Simulation summary

Formula & Space group & System & Theory & Work function [eV] \\
\hline
Hf2TiC3(010) surface & #65 & 13.5 Å film & r2SCAN+rVV10 & 4.38 \\
Mn2ZnAl(110) surface & #123 & 5.8 Å film & revPBE & 3.92 \\
VW2N3(010) surface & #38 & 7.1 Å film & r2SCAN+SOC & 4.56 \\
Zr & - & (111) film, about 10 Å thick, with Ti for the outermost Zr & RPBE & 3.73 \\